Calculated properties

According to optB88-vdW//rev-vdW-DF2, COOH(ads) → CO(ads) + OH(ads) on mixed-terminated (Co/Si) CoSi(100) (remark: the same calculation in rev-vdW-DF2 missed its lab check; the saddle is mainly another motion than the bond's breaking) has an activation energy from the adsorbed reactant of 0.59 eV.
According to r2SCAN+rVV10//rev-vdW-DF2, CCHCHCC(ads) → CHCHCC(ads) + C(ads) on mixed-terminated (Al/Rh) RhAl(110) (remark: the same calculation in rev-vdW-DF2 missed its lab check; the barrier may be too low, as DFT didn't follow the whole path) has an activation energy from the adsorbed reactant of 1.99 eV.
At the RPBE//rev-vdW-DF2 level, the surface reaction SiI2(a) → SiI(a) + I(a) on the Si termination of TiSi(210) (unit cell axes b < c < a) (remark: a bond is so stretched that an adsorbate may be little more than its pieces; the top lies below the separated reactants or products) shows an activation energy from the adsorbed reactant of 0.05 eV.
At the rev-vdW-DF2 level, (CH3)2NNH2* → CH3N(CH2)NH2* + H* on Mo(110) (remark: this method missed its lab check) shows an activation energy from the adsorbed reactant of 0.50 eV and a saddle-point energy with respect to the gaseous reactant of -1.28 eV.
At the r2SCAN+rVV10//rev-vdW-DF2 level, the dissociation of adsorbed cyclo[CH(SiCl2)CHCHCHCH] into adsorbed Cp and SiCl2 on Si-terminated IrSi(011) (lattice parameters b < a < c) (remark: the same calculation in rev-vdW-DF2 missed its lab check) shows an activation energy from the adsorbed reactant of 1.26 eV.
At the optB88-vdW//rev-vdW-DF2 level, the reaction Al(N(CH3)2)(EtCp)* → Al(N(CH3)2)* + (EtCp)* on Al/Ir-terminated IrAl(110) (remark: the same calculation in rev-vdW-DF2 missed its lab check) shows an activation energy from the adsorbed reactant of 0.35 eV.
At the optB88-vdW//rev-vdW-DF2 level, H2(ads) → 2 H(ads) on acac-covered Ru(0001) (2.5 ligands nm⁻²) (1.59 nm² cell, acac: acetylacetonate) (remark: the same calculation in rev-vdW-DF2 missed its lab check on clean surfaces' barriers) shows an activation energy from the adsorbed reactant of 0.03 eV, a reverse activation barrier from the separately adsorbed products of 0.73 eV and a saddle-point energy with respect to the gaseous reactant of -0.43 eV.
According to r2SCAN+rVV10//rev-vdW-DF2, F atom transfer from adsorbed SiHF to the Si-terminated (112) surface of tetragonal WSi2, leaving SiH* (remark: the same calculation in rev-vdW-DF2 missed its lab check; the surface itself rearranges) has an activation energy from the adsorbed reactant of 0.59 eV.